Simulation summary

At the r²SCAN on HSE06 geometries level, the W-vacancy pair (W_Hf–V_Hf) in m-hafnium oxide (charge -3, spin 1/2, about C1 symmetry, nucleus: O with 1 W at 1.85 Å and 1 Hf at 2.01 Å, 1.85 Å from the atom with the most spin) (remark: in a test radical the isotropic part was over 25% off the all-electron value) shows an isotropic ¹⁷O hyperfine coupling a of -4.90 MHz and an axial ¹⁷O hyperfine coupling b (A∥ = a + 2b) of -12.0 MHz.